Calculated properties

ordered PbS0.25Se0.25Te0.5 [No. 160] (+1% biaxial strain in the (0001) plane) was studied in DFT (LDA), where its lattice strain perpendicular to the (0001) planes equals -1.129 %.